Simulation summary

compound  symmetry  case  lab value  method  remark  result
PdNi3Se6  R3  neutral Pd-on-Ni antisite (site 3 of 3), 30-atom cell  -  DFT-HSE06  -  density of states N(E) averaged over approximately EF ± 0.4 eV 0.419 states/eV per atom
A-type Y₂O₃  P3̄m1, #164  (101̄1) surface, 5.5 Å slab  Y2O3 (Ia-3): electron affinity = 1.84 eV  r2SCAN+D3(BJ)  -  electron affinity 1.3 eV
Ca₃SeC₃  P6̄m2, #187  -  -  MACE-MPA-0 (machine-learned potential)  without LO-TO splitting  ω_max(Γ) 1570 1/cm
Na3VBr6  C2  (100) surface, 6.7 Å film  -  DFT-HSE06  doubtful: the cells may differ in a second way, such as a distortion that only some of them made, so their differences needn't come from the stated change  calculated band gap Eg 2.9 eV
In₂ScN₃  P3m1, #156  -  -  TASK  doubtful  directional harmonic mean hole mass ⟨1/mh*⟩⁻¹ 0.730 m₀
W₅Ta₄  I4/mmm, #139  Nb_W defect (next to 8 W), substituted fraction x = 1/15  -  DFT-HSE06  -  ΔE_sub 0.0 eV
ordered In₀.₂₅Al₀.₇₅As₀.₅P₀.₅  Pmm2, #25  -  -  DFT-r2SCAN  -  Hill shear modulus 43.74 GPa; Young's modulus (Voigt–Reuss–Hill average) 110.6 GPa; energy of mixing ΔE_mix (reference states: InAl₃As₄ and InAl₃P₄, both in space group Pmm2) 7.984 meV per atom; Poisson's ratio νH in the Hill approximation 0.264; Vickers hardness HV from an empirical formula 6.605 GPa; longitudinal wave velocity of the polycrystalline aggregate 6.069 km/s
Ga₆AsP₄Sb  P1, #1  -  -  MACE-MPA-0 (machine-learned potential)  -  V/N 22 Å3/atom
ordered Hf₀.₂₅Zr₀.₇₅S₁.₅Se₀.₅  P1, #1  V_S⁰ defect (site 3 of 6), 24-site supercell  -  r2SCAN+D3(BJ)-ATM  doubtful: the moment doesn't fit the electron count, so bands are partly filled on this k-mesh  total magnetic moment per cell 1.732 Bohr magnetons; maximum site-projected spin moment 0.275 Bohr magnetons
IrRuCaSi₂  I4̄m2, #119  (100) surface, 8.2 Å slab  -  HSE12s  -  calculated band gap Eg 0.0 eV
ordered GeSe₀.₅Te₀.₅  Pmc2₁, #26  two-dimensional structure, 1L  -  rev-vdW-DF2  -  cleavage energy Ecl 0.4 J/m^2
AgPd₂Sc₂  P4/mbm, #127  Fe_Pd defect, substituted fraction x = 1/12  -  DFT-r2SCAN  -  lattice parameter along the a axis 7.370 Å; lattice constant c 3.345 Å; average distance from the dopant site to its 9 nearest neighbors 2.669 Å; relative change in volume per atom -1.277 %
Si₆CGe₅  Pm, #6  Sn_Ge defect (site 2 of 5), substituted fraction x = 1/20  -  DFT (LDA)  -  density of states N(E) averaged over approximately EF ± 0.4 eV 0.082 states/eV per atom
Cd₆SSeTe₄  P3m1, #156  V_Cd⁰ defect (site 6 of 6), 36-site supercell  -  DFT-r2SCAN  doubtful: the moment doesn't fit the electron count, so bands are partly filled on this k-mesh  total magnetic moment per cell 1.111 Bohr magnetons; maximum site-projected spin moment 0.199 Bohr magnetons
Hf₃S₄SeTe  Cm, #8  two-dimensional structure, 1L  -  vdW-DF3-opt2  doubtful  IP 5.2 eV
ZrCd  P4/nmm  -  -  r2SCAN+rVV10  -  density of states N(E) averaged over approximately EF ± 0.2 eV 0.681 states/eV per atom; mean carrier speed at the Fermi energy 4.059 10⁵ m/s
ordered In₀.₇₅Ga₀.₂₅Sb  C2, #5  V_In⁰ defect (site 2 of 2), 24-site supercell  -  DFT-HSE06  -  density of states N(E) averaged over approximately EF ± 0.4 eV 0.370 states/eV per atom
ordered Hf₀.₂₅Zr₀.₅Ti₀.₂₅O₂  C2/m, #12  V_Zr⁰ defect, 36-site supercell  -  DD-r2SCANH  doubtful  calculated widest DOS gap near the Fermi level EF 2.833 eV
PtTiZr₂Si₄  Pm, #6  V_Pt⁰ defect, 32-site supercell  -  DFT-r2SCAN  -  density of states N(E) averaged over approximately EF ± 0.4 eV 0.472 states/eV per atom
SnSrS₃  Cmcm, #63  Sb_S defect (5-fold site), substituted fraction x = 1/18  -  DFT-HSE06  -  lattice parameter along the a axis 3.861 Å; length of lattice vector b 12.84 Å; lattice constant c 9.554 Å; average distance from the dopant site to its 2 nearest neighbors 2.812 Å; relative change in volume per atom 3.151 %
Sb6S3Se2Te4  Cm  -  -  rVV10  -  ΔEf -0.2 eV/atom
Zn₄La₂MgSi₃  P4̄m2, #115  -  -  r2SCAN-L  -  density of states N(E) averaged over approximately EF ± 0.4 eV 0.321 states/eV per atom
ordered W₀.₂₅Mo₀.₇₅STe  Cm, #8  Sb_Te defect (site 4 of 4), substituted fraction x = 1/16  -  r2SCAN+D3(BJ)  -  lattice parameter along the a axis 27.20 Å; length of lattice vector b 3.358 Å; lattice constant c 5.796 Å; average distance from the dopant site to its 3 nearest neighbors 2.744 Å; relative change in volume per atom -0.706 %
RhIr₈  -  (100)-oriented film, slab thickness ca. 8 Å, Miller indices {110} in the underlying cubic lattice, Co substitution at the outermost Ir positions  -  DFT-PBEsol  -  density of states N(E) averaged over approximately EF ± 0.2 eV 1.202 states/eV per atom; spin polarization near the Fermi level -11.91 %; maximum site-projected spin moment 1.948 Bohr magnetons